Computed values

(112̄0) slab in vacuum with 10 cation layers cleaved from bulk wurtzite AlN (space group P6_3mc), with 1 adsorbed HCl per face in a 27 Å² surface unit cell
functional: r2SCAN+rVV10
remark: not checked against measurements
surface stress along the cell's 4.97 Å edge (positive if tensile): -1.39 N/m
surface stress perpendicular to the cell's 4.97 Å edge (positive if tensile): -1.86 N/m
magnitude of the shear surface stress along the cell's 4.97 Å edge: 0.00 N/m